DFT results

## CsSnClI2 (P4/mmm)
PW91 results
calculated band gap: 0.50 eV

## TiSiC<sub>2</sub> (P6<sub>3</sub>mc), +3% equibiaxial strain in (0001)
GGA-PBEsol results
energy relative to the unstrained cell: 24.02 meV/atom
mean in-plane stress, positive in tension: 10.75 GPa

## cristobalite-type BPO4 (I-4), -0.8% biaxial strain in the (001) plane
GGA-PBEsol results
strain normal to the (001) plane: 0.438 %

## YW<sub>6</sub>P<sub>4</sub>Cl<sub>4</sub> (P-1), under uniaxial strain of -2.4% in the [010] direction, other dimensions fixed
PET-MAD-S 1.6 (machine-learned potential) results
energy relative to the unstrained cell: 6.541 meV/atom
uniaxial stress, positive in tension: -4.772 GPa